## C8H8CuF6N4Sb [P-1]
r2SCAN+rVV10 results
nearest-neighbour bond length d(C–H): 1.08 Å
nearest-neighbour bond length d(C–N): 1.33 Å
nearest-neighbour bond length d(Sb–F): 1.89 Å
nearest-neighbour bond length d(Cu–N): 1.91 Å

## F18 Mn7 [P-1]
r2SCAN+U results
nearest-neighbour bond length d(Mn–F): 1.85 Å

## K4MnMo4O15 [P-3]
r2SCAN+U results
nearest-neighbour bond length d(Mo–O): 1.74 Å
nearest-neighbour bond length d(Mn–O): 2.12 Å
nearest-neighbour bond length d(K–O): 2.64 Å

## Ca1 Ga4 Pt3 [P4/mmm]
DFT (r2SCAN) results
nearest-neighbour bond length d(Pt–Ga): 2.52 Å
nearest-neighbour bond length d(Ca–Pt): 3.24 Å

## As2 Be2 Ra1 [I4/mmm]
DFT (r2SCAN) results
nearest-neighbour bond length d(Be–As): 2.35 Å
nearest-neighbour bond length d(Ra–As): 3.46 Å

## La6 O1 Pd2 [P21/c]
DFT (r2SCAN) results
nearest-neighbour bond length d(La–O): 2.57 Å
nearest-neighbour bond length d(La–Pd): 2.94 Å

## orthorhombic lithium vanadyl phosphate
r2SCAN+U results
nearest-neighbour bond length d(P–O): 1.52 Å
nearest-neighbour bond length d(V–O): 1.65 Å
nearest-neighbour bond length d(Li–O): 2.04 Å

## Br4 K1 Tl1 [Pnna]
r2SCAN+rVV10 results
nearest-neighbour bond length d(Tl–Br): 2.59 Å
nearest-neighbour bond length d(K–Br): 3.33 Å

## Bi3 Ga1 K6 [P21/m]
r2SCAN+rVV10 results
nearest-neighbour bond length d(Ga–Bi): 2.66 Å
closest K–K contact distance: 3.50 Å
nearest-neighbour bond length d(K–Bi): 3.52 Å
nearest-neighbour bond length d(K–Ga): 3.61 Å

## Ag1 Sn1 Tb1 [P63mc]
DFT (r2SCAN) results
nearest-neighbour bond length d(Ag–Sn): 2.81 Å
nearest-neighbour bond length d(Tb–Ag): 3.05 Å

## Ce1 Nd2 Rb3 Se6 [C2/m]
r2SCAN+rVV10 results
nearest-neighbour bond length d(Nd–Se): 2.98 Å
nearest-neighbour bond length d(Ce–Se): 2.99 Å
nearest-neighbour bond length d(Rb–Se): 3.43 Å

## Ge6 Ho4 Rh7 [Im-3m]
DFT (r2SCAN) results
nearest-neighbour bond length d(Rh–Ge): 2.55 Å
nearest-neighbour bond length d(Ho–Rh): 2.94 Å